Calculated properties

compound, case, theory, remark, length of the breaking Rh-P bond in the transition state [Å], "magnitude of the imaginary vibrational wavenumber at the saddle point, slab kept rigid [cm⁻¹]", Bader charge on the adsorbate in the transition state (net) [e], ΔE_ZPE‡ for the forward reaction [eV]
RhCl(PF3)2* → RhCl(PF3)* + PF3* on Rh(211) precovered with 7.9 O atoms/nm², surface cell area 1.78 nm², rev-vdW-DF2, "the barrier may be far too high, as the path may not begin at the reactant's lowest pose; the layer rearranges into a higher form than its reference, and a lower one may exist", 2.34, 15, -0.12, 0.00